Calculated properties

Formula & Space group & System & Theory & Remark & Result \\
\hline
tetragonal CuFeO & P4/nmm & - & PBEsol+DMFT & not the ground state & maximum dynamically screened moment of a d shell in the paramagnetic state 3.711 μB; instantaneous d-shell moment (maximum over sites) 3.773 μB \\
tetragonal AsFe$_2$PSr & I4mm & point defect $\mathrm{Pb_{As}}$, 1 out of 5 & PBEsol+DMFT & - & maximum dynamically screened moment of a d shell in the paramagnetic state 0.342 μB; instantaneous d-shell moment (maximum over sites) 1.760 μB \\
tetragonal RhRu$_2$Ti$_3$ & P4/mmm & - & PBEsol+DMFT & - & maximum dynamically screened moment of a d shell in the paramagnetic state 0.088 μB; instantaneous d-shell moment (maximum over sites) 1.567 μB; quasiparticle mass enhancement 1/Z 1.163 \\
tetragonal Co$_2$GeMn & I4/mmm & - & PBEsol+DMFT & - & maximum dynamically screened moment of a d shell in the paramagnetic state 3.392 μB; instantaneous d-shell moment (maximum over sites) 3.574 μB \\